First-principles data

compound, symmetry, functional, result
tetragonal LaPbO2Br, "I4mm, #107", PBEsol, second-order elastic constant C13 17.43 GPa; second-order elastic constant C33 28.10 GPa; second-order elastic constant C44 15.35 GPa; Poisson's ratio (Voigt–Reuss–Hill average) 0.238; longitudinal sound velocity vl (polycrystalline) 3.010 km s⁻¹; shear sound speed (polycrystalline) 1.764 km s⁻¹
tetragonal CaZn3O4 (calcium zinc oxide), "P-4m2, #115", BLYP, second-order elastic constant C13 115.7 GPa; second-order elastic constant C33 143.0 GPa; second-order elastic constant C44 41.20 GPa; Poisson's ratio (Voigt–Reuss–Hill average) 0.379; longitudinal sound velocity vl (polycrystalline) 6.152 km s⁻¹; shear sound speed (polycrystalline) 2.717 km s⁻¹
tetragonal intermetallic NbZn2Al, "P4/mmm, #123", PBEsol, second-order elastic constant C13 86.87 GPa; second-order elastic constant C33 236.8 GPa; second-order elastic constant C44 103.9 GPa; Drude plasma energy ħω_p averaged over directions 4.866 eV; in-plane Drude plasma frequency 4.897 eV; Drude plasma energy ħω_p along the c axis 4.804 eV
rhombohedral Al6TeO12, "R-3, #148", HSEsol, second-order elastic constant C13 174.5 GPa; second-order elastic constant C33 375.6 GPa; second-order elastic constant C44 162.0 GPa; Poisson's ratio (Voigt–Reuss–Hill average) 0.276; longitudinal sound velocity vl (polycrystalline) 9.400 km s⁻¹; shear sound speed (polycrystalline) 5.229 km s⁻¹